Simulation summary

crystal	symmetry	system	theory	result
KN3 (potassium nitride)	R-3m	-	PET-OMAD-S (machine-learned potential)	lowest zone-centre optic mode frequency (negative when imaginary) 123.7 cm^-1
Ga3AlP2As2	P3m1	+1.6% uniaxial strain parallel to [1-100]	DFT-r2SCAN	lowest zone-centre optic mode frequency (negative when imaginary) 53.52 cm^-1
In3Ga2P3As2	Imm2	biaxially strained by +2% in the (001) plane, cell otherwise fixed	MACE-MPA-0+D3(BJ) (machine-learned potential)	lowest zone-centre optic mode frequency (negative when imaginary) 53.42 cm^-1
Li2O	Fm-3m	-	DFT-PBEsol	lowest zone-centre optic mode frequency (negative when imaginary) 450.5 cm^-1; mean phonon thermal conductivity κph at a temperature of 300 K 20.80 W m⁻¹ K⁻¹; lattice thermal conductivity (κxx + κyy + κzz)/3 at 300 K with one isotope per element 21.51 W m⁻¹ K⁻¹
Hg4S3Te	R3m	on the lattice of Cd4S3Te	DFT-r2SCAN	lowest zone-centre optic mode frequency (negative when imaginary) 10.27 cm^-1
NbP (niobium phosphide)	Cmcm	-	HSEsol	lowest zone-centre optic mode frequency (negative when imaginary) 110.7 cm^-1
Pb3S2Se	I4/mmm	at 2 GPa	DFT-r2SCAN	lowest zone-centre optic mode frequency (negative when imaginary) 30.38 cm^-1
B20 RuGe	P2_13	-3% uniaxial strain parallel to [001]	DFT-r2SCAN	lowest zone-centre optic mode frequency (negative when imaginary) 115.3 cm^-1